Computed values

Task: estimate the PBEsol ΔSCF on r²SCAN+rVV10 geometries result for a C atom (in C4H12N, which has no bond to the surface; bonded to 3 H and C; one of 2 alike) of reacted HNEt2 (turned into C4H12N (with H from the slab, with no bond to the surface)) on hydroxylated α-cristobalite SiO₂(101) (single silanols, 4.9 OH/nm²) (adsorbate coverage of 0.61 per nm²) (remark: not checked against measurements; other products may be lower).
Answer: core-level C 1s binding-energy shift (relative to C bonded to 3 H and C in gaseous HNEt2) 0.30 eV

Task: estimate the PBEsol ΔSCF on r²SCAN+rVV10 geometries result for a C atom (bonded to N and 3 C; one of 2 alike) of intact adsorbed SiH2(NHtBu)2 on clean (0001)-oriented α-Al₂O₃ surface (adsorbate coverage of 0.73 per nm²) (remark: not checked against measurements; partly dissociated, with a bond stretched by over 18%; a bond of the surface opens).
Answer: core-level C 1s binding-energy shift (relative to C bonded to N and 3 C in gaseous SiH2(NHtBu)2) -0.28 eV

Task: estimate the RPBE ΔSCF on r²SCAN+rVV10 geometries result for a C atom (bonded to 3 H and C) of intact adsorbed BuOH on Mo(110), with half a layer of O in threefold hollows (2×1) (coverage 0.89 per nm²) (remark: not checked against measurements; the hole is probably overscreened in this small cell).
Answer: core-level C 1s binding-energy shift (relative to C bonded to 3 H and C in gaseous BuOH, after adding the adsorbate-free surface's work function) -0.28 eV

Q: What does r²SCAN ΔSCF on r²SCAN+rVV10 geometries give for a C atom (in C12H10Mo; bonded to H and 2 C, and to 2 Ru of the surface) of reacted Mo(C6H6)2 (split into C12H10Mo (on Ru) and 2 × H (on Ru)) on bare Ru(0001) slab (adsorbate coverage of 0.99 per nm²) (remark: not checked against measurements; other products may be lower)?
A: The core-level C 1s binding-energy shift (relative to C bonded to H, 2 C and Mo in gaseous Mo(C6H6)2, after adding the adsorbate-free surface's work function) is -0.17 eV, the initial-state part of the C 1s shift (relative to C bonded to H, 2 C and Mo in gaseous Mo(C6H6)2, after adding the adsorbate-free surface's work function) is 2.42 eV and the final-state (screening) part of the C 1s shift (relative to C bonded to H, 2 C and Mo in gaseous Mo(C6H6)2, after adding the adsorbate-free surface's work function) is -2.59 eV.

Task: estimate the HSE06 ΔSCF on r²SCAN+rVV10 geometries result for a C atom (bonded to 3 H and Si; one of 3 alike) of intact adsorbed SiMe3Cl on amorphous HfO2 with 6.7 OH per nm² (coverage 0.84 per nm²) (remark: not checked against measurements; one small patch, and a learned potential made the glass).
Answer: C 1s binding energy minus that of C bonded to 3 H and one Si in Si(CH3)3Cl gas -0.92 eV

Task: estimate the r²SCAN ΔSCF on r²SCAN+rVV10 geometries result for a C atom (bonded to 3 F and C; C-F 1.34 to 1.35 Å, C-C 1.53 Å) of intact adsorbed hexafluoroacetylacetone (enol) on β-Si3N4(0001) with 6.0 NH2 and 6.0 NH per nm² (coverage 0.67 per nm²) (remark: not checked against measurements; at best metastable, as a reacted form is lower; less sure, as electrons probably drifted into a level that the hole pulls down).
Answer: C 1s XPS chemical shift vs. gas-phase Hhfac (reference C bound to 3 F and C, heavy-neighbor distances 1.32, 1.34, 1.35 and 1.54 Å) -3.16 eV and final-state (screening) part of the C 1s shift (relative to C bonded to 3 F and C in gaseous Hhfac, 1.32, 1.34, 1.35 and 1.54 Å from its heavy neighbours) -0.92 eV

Q: What does r²SCAN ΔSCF on r²SCAN+rVV10 geometries give for a C atom (in C5MoO5; bonded to O, and to 3 Ir of the surface) of reacted Mo(CO)6 (split into C5MoO5 (on Ir and O) and CO (on Ir)) on Ir(111), with a quarter layer of O in fcc hollows (2×2) (coverage 0.98 per nm²) (remark: not checked against measurements; other products may be lower)?
A: The C 1s core-level shift (work function of the adsorbate-free surface added) with respect to C bound to O and Mo in gaseous molybdenum hexacarbonyl is -2.13 eV, the initial-state part of the C 1s shift (relative to C bonded to O and Mo in gaseous hexacarbonylmolybdenum, after adding the adsorbate-free surface's work function) is 0.91 eV and the final-state (screening) part of the C 1s shift (relative to C bonded to O and Mo in gaseous hexacarbonylmolybdenum, after adding the adsorbate-free surface's work function) is -3.04 eV.

Task: estimate the PBEsol ΔSCF on r²SCAN+rVV10 geometries result for a C atom (in C9H24HfN3; bonded to 3 H and C; one of 3 alike) of the adsorbed product of the step N-H* + Hf(NEtMe)4 → N-Hf(NEtMe)3* + HNEtMe on Si(100)-(2×1) with every dimer capped by one NH₂ and one H, the NH₂ groups aligned on one side of the row (adsorbate coverage of 0.85 per nm²) (remark: not checked against measurements; the product may have lower forms).
Answer: shift in C 1s binding energy from that of C bonded to 3 H and another C in tetrakis(ethylmethylamino)hafnium vapour -0.97 eV